DFT results

Compound, System, Functional, Mean in-plane Young's modulus of the sheet [N/m]
GaTlSSe, 2D sheet, PET-MAD-S 1.6 (machine-learned potential), 50.95
moly disulfide, 2D sheet, PET-OMAD-S (machine-learned potential), 114.4
WSeTe, sheet, WC, 108.5
gallium monoselenide, 2D sheet, PBE, 65.99